Computed values

r2SCAN on r2SCAN+rVV10 geometries run on GeSe in the amorphous state, reaction Ge-Se + HCl → Ge-Cl + H-Se of one molecule with one Ge-Se bond, single bond of length 2.41 Å chosen for a low saddle-point energy, nearest neighbours 1 Se and 3 Ge for the attacked Ge and 2 Ge for the leaving Se, angle at the latter 113° (remark: barely checked against measurements; a learned potential made the glass; probably about 0.2 eV too low, to judge by coupled cluster on molecules; the attacked bond doesn't fully break) finished: transition state energy E_TS (referenced to the free gas and pristine glass) = 0.52 eV, activation energy relative to the molecule's lowest-energy state next to the bond = 0.82 eV
RPBE//r2SCAN+rVV10 run on W(110) clean surface, reaction Pt(MeCp)Me3 → Pt(MeCp)Me2* + Me* (dissociative adsorption), 1.13 nm² simulation cell (remark: r2SCAN+rVV10 missed its lab check on barriers; a barrierless path may exist; a higher saddle may lie on the way; crowded by its periodic images) finished: transition state energy with respect to the isolated reactants = -0.87 eV, reverse activation energy = 1.55 eV
HSE06-D3(BJ)//r2SCAN+rVV10 with a CCSD(T) cluster correction run on (10-10) face of beta-Si3N4 carrying 4.5 NH2 and 4.5 NH groups per square nanometer, etch step (*N)3Si(NH2) + HCl(g) → (*N)2SiCl(NH2) + *NH (HCl breaking the Si-N back bond), lateral cell size: 1.32 nm² (remark: r2SCAN+rVV10 missed its lab check on barriers; a higher saddle may lie on the way; the saddle covers only a later part of the step) finished: barrier height relative to the separated reactants = 0.95 eV
rev-vdW-DF2 on r2SCAN+rVV10 geometries run on InGaZnO4 in the amorphous state, reaction Ga-O + NH3 → Ga-NH2 + H-O of one molecule with one Ga-O bond, for a representative 1.84 Å bond between the Ga under attack (bound to 4 O) and the leaving-group O (bound to 2 Ga and 1 Zn, at 115° and 122° to the bond) (remark: barely checked against measurements; a learned potential made the glass; other bonds change too; probably about 0.2 eV too low, to judge by coupled cluster on molecules; the search is unsure in glasses with a metal; the attacked bond doesn't fully break; includes a lasting rearrangement of the glass) finished: transition state energy E_TS (referenced to the free gas and pristine glass) = 2.31 eV
rev-vdW-DF2 on r2SCAN+rVV10 geometries run on GeS2 in the amorphous state, reaction S-S + CH3OH → S-OCH3 + H-S of one molecule with one S-S bond, at one typical 2.05 Å bond, attacked S bonded to 1 S and 1 Ge, leaving S bonded to 1 S and 1 Ge at 93° to the bond (remark: barely checked against measurements; a learned potential made the glass; probably about 0.2 eV too low, to judge by coupled cluster on molecules; the highest of 2 saddles) finished: transition state energy E_TS (referenced to the free gas and pristine glass) = 1.88 eV, activation energy relative to the molecule's lowest-energy state next to the bond = 2.15 eV
r2SCAN+rVV10 run on SiO2 (amorphous, ordinary density, from bond switching), reaction Si-O + HCl → Si-Cl + H-O of one molecule with one Si-O bond, lowest obtained in a survey of bonds of the same type (remark: barely checked against measurements; the glass is a bond-switching model; probably about 0.2 eV too low, to judge by coupled cluster on molecules; the attacked bond doesn't fully break) finished: transition state energy E_TS (referenced to the free gas and pristine glass) = 0.47 eV
ωB97M-V//r2SCAN+rVV10 run on clean (-111)-oriented slab of monoclinic HfO2, ligand transfer O* + BBr3 → O-BBr2* + Br*, which hands Br to a top Hf atom (originally bonded to 6 O), in-plane supercell area: 1.31 nm2 (remark: not checked against measurements; a higher saddle may lie on the way; the saddle covers only a later part of the step) finished: TS energy relative to separated reactants = -3.09 eV
r2SCAN on r2SCAN+rVV10 geometries run on Hf2Si2O5N2 in the amorphous state, reaction Hf-N + H2 → Hf-H + H-N of one molecule with one Hf-N bond, local geometry of one 2.01 Å bond selected for an energetically low transition state: target Hf linked to 3 O and 2 N, outgoing N to 4 Hf with back bonds at 96°, 103° and 151° to the reacting bond (remark: barely checked against measurements; a learned potential made the glass; probably about 0.2 eV too low, to judge by coupled cluster on molecules; the search is unsure in glasses with a metal; the attacked bond doesn't fully break) finished: transition state energy E_TS (referenced to the free gas and pristine glass) = 0.61 eV, activation energy relative to the molecule's lowest-energy state next to the bond = 0.42 eV